First-principles data

When SnO2 (Ama2) is calculated with mBJ, the computed min. direct gap is 4.422 eV. In the lab, SnO2 (P42/mnm) shows a band gap of 3.7 eV (n-type). We ran HSE12s+SOC on CaAu5Si2 (Immm) (+1% strain along [010], no Poisson relaxation) and found that its electronic DOS in a window of about ±0.2 eV centered on the Fermi energy is 0.266 states/eV per atom. We ran DD-r2SCANH on antifluorite Mg2C (-2.25% (001) biaxial strain, out-of-plane dimension fixed) and found that its computed min. direct gap is 2.895 eV. We ran AM05 on InGeSb (Cm) (remark: doubtful: it includes the strain energy of another functional's geometry) and found that its E_form is 0.1 eV per atom. We ran DFT-r2SCAN on Zr5Se4 (I4/m) and found that its E_form is -1.3 eV per atom. When rhombohedral Bi (R-3m) (+2% (10-10) biaxial strain, out-of-plane dimension fixed) is calculated with DFT-r2SCAN, the electronic DOS in a window of about ±0.2 eV centered on the Fermi energy is 0.082 states/eV per atom, the energy difference ΔE with respect to the unstrained lattice is 5.579 meV/atom and the mean in-plane stress (negative in compression) is 1.191 GPa. When WTe3Se8 (R-3m) is calculated with r2SCAN+rVV10, the E_form is -0.1 eV per atom. We ran G0W0+BSE on pyrite-type GeN2 (Pa-3) (-3% uniaxial strain along [111], other dimensions held) and found that its reflectance (589 nm) is 18.75 % and its refractive index at 589 nm is 2.527.